- NbZn (P4/mmm, no. 123): DFT-PBEsol density of states within about 0.2 eV of the Fermi level 0.473 states/eV per atom, mean Fermi velocity 6.102 10⁵ m/s, shear modulus (Hill average) 70.54 GPa, Young's modulus (Hill average) 184.8 GPa, elastic constant C11 254.2 GPa, elastic constant C12 113.4 GPa
- Ta2CS (Amm2): revPBE (remark: doubtful: the average over energy may be far from the value at the Fermi level itself, and can even change the other way) density of states within about 0.4 eV of the Fermi level 0.337 states/eV per atom
- Mg2ZnO3 (P-3m1, no. 164), (11-20) in-plane biaxial strain of +1%: rigid-ion Morse (force field) energy relative to the unstrained cell 2.024 meV/atom, mean in-plane stress, positive in tension 3.413 GPa
- In3GaSe3S, two-dimensional (2D) nanosheet, biaxially strained in plane by +2.4%: DFT-PBE (remark: doubtful) ionization energy 5.8 eV
- HfGeTi2O8 (P422, no. 89), at 20 GPa: DFT-HSE06 theoretical band gap 2.0 eV
- ScB3N4 (P-6m2): rev-vdW-DF2 volume 11 Å³ per atom
- Zr2CN (P4/mmm, no. 123), (001) in-plane biaxial strain of -1.2%: DFT-PBE volume 12 Å³ per atom
- B2 NiAl: DFT-r2SCAN lattice constant a 2.862 Å, density 6.071 g/cm³, mean distance to the nearest neighbour 2.478 Å; vs experiment: a = 2.887 Å (B2 (CsCl type), stoichiometric), density 5.9 g/cm³ (B2)
- FePtNi2 (Fm-3m, no. 225): r2SCAN+rVV10 (remark: doubtful: a missing or small moment may come from starting with too little spin, or none) volume 12 Å³ per atom
- Li2TiWO6 (R3, no. 146): PET-OMAD-S (machine-learned potential) elastic constant C44 58.50 GPa, Poisson's ratio (Hill average) 0.254, longitudinal speed of sound in a polycrystal 6.044 km/s, transverse speed of sound in a polycrystal 3.470 km/s, elastic Debye temperature 533.5 K
- GeSiO4 (P63mc, no. 186), at 10 GPa: HSE06@PBE theoretical band gap 6.6 eV
- NbW3CrN5 (P3m1, no. 156), (0001) in-plane biaxial strain of -0.5%: DFT-PBE strain normal to the (0001) plane 0.267 %
- Ga2InP3 (P3m1, no. 156), under biaxial strain of -2.25% in the (0001) plane, other dimensions fixed: GW (G₀W₀@PBE) theoretical smallest direct gap 1.899 eV
- Ag9In2Bi (P2/m, no. 10): MACE-MPA-0 (machine-learned potential) (remark: doubtful) shear modulus (Hill average) 15.87 GPa, Young's modulus (Hill average) 44.10 GPa, Poisson's ratio (Hill average) 0.390, longitudinal speed of sound in a polycrystal 2.989 km/s, transverse speed of sound in a polycrystal 1.271 km/s, elastic Debye temperature 157.9 K
- SnO2 (P6322, no. 182): DFT (LDA) (remark: doubtful) hole mass (harmonic mean over directions) 3.689 m_e
- K2AgCoF6 (Fm-3m, no. 225), (001) in-plane biaxial strain of +1%: DFT-r2SCAN (remark: doubtful: the cells may differ in a second way, such as a distortion that only some of them made, so their differences needn't come from the stated change) density of states within about 0.2 eV of the Fermi level 0.953 states/eV per atom, spin polarisation near the Fermi level -71.22 %, largest spin moment on one atom 3.009 μB
- LiC (Immm), -2.25% biaxial strain in the (100) plane: DFT (LDA) electron effective mass 0.54 electron masses
- CoAgCu2 (P2/m, no. 10): PET-OMat-S (machine-learned potential) shear modulus (Hill average) 47.25 GPa, Young's modulus (Hill average) 126.5 GPa, Poisson's ratio (Hill average) 0.339, longitudinal speed of sound in a polycrystal 4.574 km/s, transverse speed of sound in a polycrystal 2.258 km/s, elastic Debye temperature 319.6 K
- B2CTe (P3m1, no. 156): rev-vdW-DF2 density of states within about 0.2 eV of the Fermi level 0.233 states/eV per atom, mean Fermi velocity 6.124 10⁵ m/s
- SnGeC2 (Cm), -0.5% biaxial strain in the (001) plane: DFT-PBEsol hole mass (harmonic mean over directions) 0.378 m_e, energy relative to the unstrained cell 1.001 meV/atom, mean in-plane stress, positive in tension -2.071 GPa
- Al2Se2ClBr (Pmm2), +2.4% biaxial strain in the (001) plane: PBE+D3(BJ) energy relative to the unstrained cell 9.792 meV/atom, mean in-plane stress, positive in tension 2.884 GPa
- PdNi3Ge2Si2 (Pm), +1.6% biaxial strain in the (100) plane: DFT (LDA) (remark: doubtful) energy relative to the unstrained cell 5.412 meV/atom
- Be2Zn3S3Se2 (R3m, no. 160): DFT-PBEsol density 4.231 g/cm³, mean distance to the nearest neighbour 2.261 Å, lattice constant a 3.720 Å, lattice constant c 46.01 Å, mean distance from the Be site to its 4 nearest neighbours 2.240 Å
- PbCdSeTe (P3m1): PET-OMat-S (machine-learned potential) (remark: without LO-TO splitting) highest zone-center phonon 153 cm⁻¹
- AlInO3 (R-3c, no. 167): DFT-r2SCAN electron effective mass 0.31 electron masses
- In5AlPSb5 (Cm, no. 8): DFT (LDA) volume 31 Å³ per atom
- Li5PS4Cl2 (Amm2, no. 38): DFT-r2SCAN electron effective mass 1.17 electron masses
- Ba2Ge2Se3Te3 (Cm, no. 8): DFT (LDA) volume 29 Å³ per atom
- ZrS2 (Pca21, no. 29): DFT-PBEsol lattice constant a 6.376 Å, lattice constant b 6.014 Å, lattice constant c 6.084 Å, density 4.423 g/cm³, mean distance to the nearest neighbour 2.514 Å, shortest distance from Zr to its first shell of neighbours 2.469 Å; vs experiment: ZrS2 (phase not stated): density 3.87 g/cm³ (hexagonal)
- Cu6Sb3As (R-3m, no. 166): DFT-PBEsol formation energy 0.3 eV per atom
- LaBiGa2O6 (P-3m1, no. 164): DFT-PBE hole mass (harmonic mean over directions) 2.432 m_e
- TaTiMo2 (P2/m, no. 10): EAM (force field) (remark: without LO-TO splitting) highest zone-center phonon 275 cm⁻¹